Hg2Zn4S5Se (#156), neutral mercury vacancy (site 2 of 2), 36-atom supercell, elemental reference states / r2SCAN+D3(BJ)-ATM / formation energy: 2.44 eV
CaNi2O5 (Pmmn), (100) surface, 7.2 Å film / DFT-HSE06 / ionisation energy: 6.40 eV
(11-20)-oriented CoAl surface (#156), film 8.0 angstroms in thickness / PET-OMat-S (machine-learned potential) / γ_surf: 1.61 J/m2
CsRbAuP (#40) / DFT (LDA) / calculated Eg: 0.89 eV
Hf2PdCu (P4/mmm), (110) surface, 9.2 Å film / SCAN+rVV10 / calculated Eg: 0.00 eV
(1 0 0)-oriented HfO2 surface (#12), film 5.2 angstroms in thickness / DFT-r2SCAN / ionisation energy: 7.36 eV
In2SbBi (I-42d), (110) surface, 4.7 Å film / DFT-HSE06 (remark: doubtful: it includes the strain energy of another functional's geometry) / γ_surf: 0.29 J/m2
Al3N2As (Cmc21) / MACE-MPA-0 (machine-learned potential) / volume per atom: 13.7 Å^3/atom
BaSi (#62), neutral silicon vacancy, 32-atom supercell / DFT-PBEsol / DOS within ~0.4 eV of EF: 0.515 states/eV per atom
SrCo2Al9 (#191), zinc replacing cobalt, substituted fraction x = 1/4 / DFT-r2SCAN / substitution energy E_sub: 2.90 eV
Nb3Si2 (#127), calcium replacing niobium (6-fold site), substituted fraction x = 1/18 / DFT (LDA) (remark: doubtful: it includes the strain energy of another functional's geometry) / substitution energy E_sub: 1.29 eV
Ga3NP2 (I-4m2), (100) surface, 5.5 Å film / SCAN / electron affinity (EA): 4.71 eV
Ta5Mn4Fe (#123) / PBEsol+DMFT / calculated Eg: 0.00 eV
Mg10NiRh11P2 (#8) / r2SCAN+rVV10 / DOS within ~0.4 eV of EF: 0.308 states/eV per atom
Hf2AlN (R-3m) / SevenNet-0 (machine-learned potential) / c44: 48.13 GPa / polycrystalline Poisson's ratio ν (Hill average): 0.351 / polycrystalline P-wave velocity: 4.628 km s⁻¹ / polycrystalline shear wave velocity: 2.219 km s⁻¹ / Debye characteristic temperature from elastic data: 295.3 K
Zr2Ta2WC5 (Cm), neutral C vacancy (site 3 of 5), 30-atom cell / DFT-HSE06 / DOS within ~0.4 eV of EF: 0.256 states/eV per atom